Within r²SCAN with spin–orbit coupling, C$_{3}$H$_{11}$IN$_{2}$ (space group P2$_{1}$/c, #14) is found to have a valence-band spin-splitting energy of 0.00 meV, a spin-splitting coefficient α$_{VB}$ of 0.00 eV Å, an energy separation of the spin-split conduction bands of 0.00 meV and a conduction-band spin-splitting coefficient α of 0.00 eV Å. Within r²SCAN with spin–orbit coupling, As3 La1 Zn3 (space group Pnma, #62) is found to have a valence-band spin-splitting energy of 0.00 meV, a spin-splitting coefficient α$_{VB}$ of 0.00 eV Å, an energy separation of the spin-split conduction bands of 0.00 meV and a conduction-band spin-splitting coefficient α of 0.00 eV Å. Within r²SCAN with spin–orbit coupling, As2 O8 Th2 (space group Cm, #8) is found to have a valence-band spin-splitting energy of 41 meV, a spin-splitting coefficient α$_{VB}$ of 0.18 eV Å, an energy separation of the spin-split conduction bands of 0.00 meV and a conduction-band spin-splitting coefficient α of 0.05 eV Å. Cu3NbTe2Se2 (space group Cmm2) was studied in r²SCAN with spin–orbit coupling, where its valence-band spin-splitting energy equals 6 meV, its spin-splitting coefficient α$_{VB}$ equals 0.22 eV Å, its energy separation of the spin-split conduction bands equals 0.00 meV and its conduction-band spin-splitting coefficient α equals 0.09 eV Å. Br1 F1 Ge1 (space group P2$_{1}$/m, #11) was studied in r²SCAN with spin–orbit coupling, where its valence-band spin-splitting energy equals 0.00 meV, its spin-splitting coefficient α$_{VB}$ equals 0.00 eV Å, its energy separation of the spin-split conduction bands equals 0.00 meV and its conduction-band spin-splitting coefficient α equals 0.00 eV Å. Within r²SCAN with spin–orbit coupling, Cs5 F1 S2 (space group C2/c, #15) is found to have a valence-band spin-splitting energy of 0.00 meV, a spin-splitting coefficient α$_{VB}$ of 0.00 eV Å, an energy separation of the spin-split conduction bands of 0.00 meV and a conduction-band spin-splitting coefficient α of 0.00 eV Å. C$_{10}$H$_{13}$ClO$_{2}$ (space group P2$_{1}$, #4) was studied in r²SCAN with spin–orbit coupling, where its valence-band spin-splitting energy equals 0.00 meV and its energy separation of the spin-split conduction bands equals 0.00 meV. Pb5SnBr12 (space group C2/m) was studied in r²SCAN with spin–orbit coupling, where its valence-band spin-splitting energy equals 0.00 meV, its spin-splitting coefficient α$_{VB}$ equals 0.00 eV Å, its energy separation of the spin-split conduction bands equals 0.00 meV and its conduction-band spin-splitting coefficient α equals 0.00 eV Å. SrTe3O8 (space group P42/m) was studied in r²SCAN with spin–orbit coupling, where its valence-band spin-splitting energy equals 0.00 meV, its spin-splitting coefficient α$_{VB}$ equals 0.00 eV Å, its energy separation of the spin-split conduction bands equals 0.00 meV and its conduction-band spin-splitting coefficient α equals 0.00 eV Å. C$_{5}$H$_{8}$O$_{3}$S$_{2}$ (space group P2$_{1}$/c, #14) was studied in r²SCAN with spin–orbit coupling, where its valence-band spin-splitting energy equals 0.00 meV, its spin-splitting coefficient α$_{VB}$ equals 0.00 eV Å, its energy separation of the spin-split conduction bands equals 0.00 meV and its conduction-band spin-splitting coefficient α equals 0.00 eV Å. Within r²SCAN with spin–orbit coupling, Ba2 La1 O11 V3 (space group P2$_{1}$/c, #14) is found to have a valence-band spin-splitting energy of 0.00 meV, a spin-splitting coefficient α$_{VB}$ of 0.00 eV Å, an energy separation of the spin-split conduction bands of 0.00 meV and a conduction-band spin-splitting coefficient α of 0.00 eV Å. Within r²SCAN with spin–orbit coupling, Nb2 O9 Ra3 Zn1 (space group P$\bar{3}$m1, #164) is found to have a valence-band spin-splitting energy of 0.00 meV, a spin-splitting coefficient α$_{VB}$ of 0.00 eV Å, an energy separation of the spin-split conduction bands of 0.00 meV and a conduction-band spin-splitting coefficient α of 0.00 eV Å.